Simulation summary

cubic SbRb3 was studied in DFT-r2SCAN, where its cell length a equals 8.851 Å, its mass per unit volume equals 3.622 g cm⁻³ and its average distance from each atom to its closest neighbor equals 3.833 Å. Measurements on SbRb3 (Fm-3m) find a = 8.84 Å (BiF3 type). Measurements on SbRb3 (cubic) find a density of 3.64 g/cm³ (X-ray density).